DFT results

orthorhombic LaYO3 (Pnma); DFT (r2SCAN); highest Γ-point phonon frequency without LO–TO splitting: 608 cm-1; dS/dΩ of the strongest Raman line within 700–1400 cm⁻¹: 0.0 10⁻⁹ per cm and steradian; combined scattering efficiency of all Raman peaks from 700 to 1400 cm⁻¹ (longitudinal optical phonons omitted): 0.0 10⁻⁹ per cm and steradian